DFT results

* BiTeCl, sheet, -0.8% uniaxial strain along a shortest lattice vector: HSE06+D3(BJ) (remark: doubtful) ionization potential 6.30 eV
* Hf2ZrS4Se2, sheet: HSE06@PBE ionization potential 6.51 eV
* SbNbC2, sheet, uniaxially strained in-plane by +2.4%, normal to a shortest lattice vector: HSE06@PBE (remark: doubtful) ionization potential 6.04 eV
* HfSn2S6, sheet: HSE03 ionization potential 7.17 eV